[r2SCAN meta-GGA] Pd8PtSb2 (Immm, orthorhombic): absorptive part of the interband relative permittivity at 3 eV = 11, absorptive part of the interband relative permittivity at 5 eV = 5.2
[r2SCAN meta-GGA] CaCu2In3 (Cmcm, orthorhombic): absorptive part of the interband relative permittivity at 3 eV = 13, absorptive part of the interband relative permittivity at 5 eV = 5.2
[r²SCAN+rVV10] Bi4La2Zn (P-4m2, tetragonal): absorptive part of the interband relative permittivity at 3 eV = 19, absorptive part of the interband relative permittivity at 5 eV = 6.8
[r2SCAN meta-GGA] C2InSSc4 (P-6m2, hexagonal): absorptive part of the interband relative permittivity at 0.5 eV = 5.6, absorptive part of the interband relative permittivity at 0.75 eV = 8.6, absorptive part of the interband relative permittivity at 1 eV = 17, absorptive part of the interband relative permittivity at 1.25 eV = 16, absorptive part of the interband relative permittivity at 1.5 eV = 11, absorptive part of the interband relative permittivity at 2 eV = 11
[r2SCAN meta-GGA] Zr3Cu2Zn3 (P-62m): absorptive part of the interband relative permittivity at 3 eV = 9.6, absorptive part of the interband relative permittivity at 5 eV = 7.7
[r2SCAN meta-GGA] copper disulphide (Pa-3, cubic): absorptive part of the interband relative permittivity at 3 eV = 5.7, absorptive part of the interband relative permittivity at 5 eV = 3.6
[r2SCAN meta-GGA] C2Ga2Mo3Ta (P3m1, trigonal): absorptive part of the interband relative permittivity at 0.5 eV = 39, absorptive part of the interband relative permittivity at 0.75 eV = 33, absorptive part of the interband relative permittivity at 1 eV = 44, absorptive part of the interband relative permittivity at 1.25 eV = 38, absorptive part of the interband relative permittivity at 1.5 eV = 24, absorptive part of the interband relative permittivity at 2 eV = 16
[r2SCAN meta-GGA] AlLiPdSc (F-43m, cubic): absorptive part of the interband relative permittivity at 0.5 eV = 17, absorptive part of the interband relative permittivity at 0.75 eV = 4.2, absorptive part of the interband relative permittivity at 1 eV = 2.5, absorptive part of the interband relative permittivity at 1.25 eV = 2.1, absorptive part of the interband relative permittivity at 1.5 eV = 5.3, absorptive part of the interband relative permittivity at 2 eV = 20